DFT results

Compound	Space group	Case	Method	Calculated E_gap [eV]	observed
La-Pd compound LaPd5	P6/mmm, no. 191	-	PW91	0.00	-
Ga4NPAs2	R3m, no. 160	-	r²SCAN+D4	0.00	-
LiNbO3 (lithium niobium oxide)	P4mm, no. 99	-	PBEsol	1.80	LiNbO3 (ferroelectric, R3c): optical gap = 3.78 eV (direct, optical absorption)
K2Au4CdS4 (potassium gold cadmium sulfide)	Ibam, no. 72	-	HSE06@PBE	2.87	K2Au4CdS4 (orthorhombic): band gap = 2.79 eV
Mg2ZrGeO6	R3, no. 146	-	HSE06	5.54	-
PdPtTe2Se2	P2/m, no. 10	-	HSE06	0.00	-
YFe2Si2	I4/mmm	-	LDA+SOC	0.00	-
AlSb	F-43m	-1% uniaxial strain along [111]	LDA	1.03	unstrained AlSb (F-43m): band gap = 1.63 eV (300 K)